- monoclinic Ag2F4Pd (P21/c): r2SCAN elastic constant (C46) 4.1 GPa
- Ca2ZnBiSb (Cmc21): r2SCAN + SOC r2SCAN gap with the coupling 0.00 eV
- hexagonal B2Rh3Tm (P6/mmm): r2SCAN colour CIELAB (L*) 79, colour CIELAB (a*) 0.00, colour CIELAB (b*) 7, colour CIELAB (C*) 7
- tetragonal BiHMgSr (P4/nmm): r2SCAN shifted to the HSE06 gap calculated onset above band gap 1.02 eV, onset of direct absorption at 10 per μm 2.61 eV, direct absorption at 589 nm 2.1 per μm, efficiency of an ideal solar cell 0.5 μm thick by direct absorption 11.3 %
- tetragonal CrPt2Rh (I4/mmm): r2SCAN calculated band gap 0.00 eV
- cubic NiTiZn2 (F-43m): r2SCAN permittivity at 633 nm (ε1) 2.8, permittivity at 633 nm (ε2) 17
- triclinic CoFeO8P2 (P1): r2SCAN+U elastic constant (C45) -5.3 GPa, elastic constant (C46) 0.7 GPa, elastic constant (C56) 9.5 GPa
- rhombohedral ordered Cs0.5Li0.5HgCl3 (R-3): HSE06 calculated least direct gap 3.92 eV, calculated band gap with spin-orbit coupling 3.86 eV, calculated least direct gap with spin-orbit coupling 3.88 eV